Computed values

substitutional nitrogen impurity (N_O) in low-density (4.75 g cm⁻³) amorphous InGaZnO₄, O site, first coordination shell in the undefected structure: 2 Ga (1.83, 1.85 Å) + 1 Zn (1.90 Å) by DD-PBE0 (remark: a learned potential made the glass; not checked against measurements, and a related check on crystals missed; one site in one model) → reaction energy E_r for occupying the vacant O site from ½N₂ (charge state going from 0 to -1, electron chemical potential at the CBM, negative if downhill) -0.02 eV, reaction energy E_r for occupying the vacant O site from ½N₂ (charge state going from +2 to -1, electron chemical potential at the CBM, negative if downhill) -2.02 eV
chlorine incorporated in place of oxygen in an amorphous In-Zn-O network (In-to-Zn ratio of 1 to 1), site: O, original coordination: 4 In (2.10, 2.14, 2.17, 2.18 Å) by r2SCAN meta-GGA (remark: a learned potential made the glass; not checked against measurements; one site in one model) → reaction energy E_r for occupying the vacant O site from ½Cl₂ (charge state going from 0 to +1, electron chemical potential at the CBM, negative if downhill) -2.02 eV, reaction energy E_r for occupying the vacant O site from ½Cl₂ (charge state going from +2 to +1, electron chemical potential at the CBM, negative if downhill) -1.05 eV
fluorine incorporated in place of oxygen in an amorphous In-Ga-O network (In-to-Ga ratio of 1 to 1), O site originally coordinated by three Ga atoms at 1.85, 1.88 and 2.04 Å by HISS (remark: a learned potential made the glass; not checked against measurements; one site in one model; includes a lasting rearrangement of the glass) → reaction energy E_r for occupying the vacant O site from ½F₂ (charge state going from 0 to +1, electron chemical potential at the CBM, negative if downhill) -4.87 eV, reaction energy E_r for occupying the vacant O site from ½F₂ (charge state going from +2 to +1, electron chemical potential at the CBM, negative if downhill) -5.35 eV
single N-for-O substitution in an amorphous oxide with cation composition In:Ga:Zn = 1:2:1, oxygen site, nearest neighbors in the defect-free cell: Zn 1.99 Å, In 2.16 Å, Ga 2.18 Å, In 2.23 Å by HISS (remark: a learned potential made the glass; not checked against measurements, and a related check on crystals missed; one site in one model) → reaction energy E_r for occupying the vacant O site from ½N₂ (charge state going from 0 to -1, electron chemical potential at the CBM, negative if downhill) -0.12 eV, reaction energy E_r for occupying the vacant O site from ½N₂ (charge state going from +2 to -1, electron chemical potential at the CBM, negative if downhill) -1.45 eV
nitrogen incorporated in place of oxygen in an amorphous In-Ga-O network (In-to-Ga ratio of 1 to 2), O site, first coordination shell in the undefected structure: 2 Ga (1.81, 1.86 Å) + 1 In (2.06 Å) by HISS (remark: a learned potential made the glass; not checked against measurements, and a related check on crystals missed; one site in one model) → reaction energy E_r for occupying the vacant O site from ½N₂ (charge state going from 0 to -1, electron chemical potential at the CBM, negative if downhill) -0.13 eV, reaction energy E_r for occupying the vacant O site from ½N₂ (charge state going from +2 to -1, electron chemical potential at the CBM, negative if downhill) -2.00 eV
single F-for-O substitution in an amorphous oxide with cation composition In:Ga:Zn = 1:4:1, fourfold oxygen site, bonds of 1.96 and 1.98 Å to Zn, 2.02 Å to Ga and 2.17 Å to In before defect formation by HSE06 hybrid DFT (remark: a learned potential made the glass; not checked against measurements; one site in one model) → reaction energy E_r for occupying the vacant O site from ½F₂ (charge state going from 0 to +1, electron chemical potential at the CBM, negative if downhill) -4.37 eV, reaction energy E_r for occupying the vacant O site from ½F₂ (charge state going from +2 to +1, electron chemical potential at the CBM, negative if downhill) -4.72 eV
single N-for-O substitution in an amorphous oxide with cation composition In:Ga:Zn = 3:2:1, oxygen position formerly bound to gallium (1.82 Å), zinc (1.88 Å) and indium (2.14 Å) by DD-PBE0 (remark: a learned potential made the glass; not checked against measurements, and a related check on crystals missed; one site in one model) → reaction energy E_r for occupying the vacant O site from ½N₂ (charge state going from 0 to -1, electron chemical potential at the CBM, negative if downhill) 0.50 eV, reaction energy E_r for occupying the vacant O site from ½N₂ (charge state going from +2 to -1, electron chemical potential at the CBM, negative if downhill) -0.20 eV
nitrogen incorporated in place of oxygen in an amorphous Ga-Zn-O network (Ga-to-Zn ratio of 2 to 1), O site, originally CN = 4 with r(Ga–O) = 1.85, 2.03 Å and r(Zn–O) = 2.12, 2.15 Å by r2SCAN meta-GGA (remark: a learned potential made the glass; not checked against measurements, and a related check on crystals missed; one site in one model) → reaction energy E_r for occupying the vacant O site from ½N₂ (charge state going from 0 to -1, electron chemical potential at the CBM, negative if downhill) -0.38 eV, reaction energy E_r for occupying the vacant O site from ½N₂ (charge state going from +2 to -1, electron chemical potential at the CBM, negative if downhill) -0.59 eV